{"compound": "Cl diffusion along the Σ11 (113)[1-10] symmetric tilt grain boundary in fcc Ag", "method": "GGA-PBEsol", "remark": "the same calculation in r2SCAN missed its lab check", "segregation energy from its most stable site in bulk Ag (negative if bound) [eV]": -0.24}